At the r2SCAN on r2SCAN+rVV10 geometries level, N-substituted 2H-MoTe<sub>2</sub> (P63/mmc, 1% of Te replaced, N_N = 2.6×10²⁰ cm⁻³) (ordered uncharged dopants in a bulk layered crystal, r2SCAN+rVV10-optimized lattice of the undoped material, spin-orbit effects ignored) (remark: not checked against measurements; its carriers are neither clearly free nor bound; the valence band edge is ill-defined) shows a calculated mean energy of the majority-spin impurity band in the gap (above the valence band edge) of 0.10 eV, a calculated bottom of the majority-spin impurity band in the gap (above the valence band edge) of 0.07 eV, a calculated top of the majority-spin impurity band in the gap (above the valence band edge) of 0.11 eV, a filling of the majority-spin impurity band in the gap of 95 %, a share on N of the majority-spin impurity band in the gap of 6 % and a share on N's neighbors of the majority-spin impurity band in the gap of 13 %.

At the DFT (r2SCAN) level, AlSb (F-43m) with Ge on 3.12% of the Al sites (5.4×10²⁰ cm⁻³) (periodic array of neutral dopants, at the undoped r2SCAN+rVV10 lattice, no spin-orbit coupling) (remark: not checked against measurements) shows a calculated mean energy of the majority-spin impurity band in the gap (above the valence band edge) of 1.13 eV, a calculated bottom of the majority-spin impurity band in the gap (above the valence band edge) of 0.75 eV, a calculated top of the majority-spin impurity band in the gap (above the valence band edge) of 1.24 eV, a filling of the majority-spin impurity band in the gap of 63 %, a share on Ge of the majority-spin impurity band in the gap of 20 % and a share on Ge's neighbors of the majority-spin impurity band in the gap of 49 %.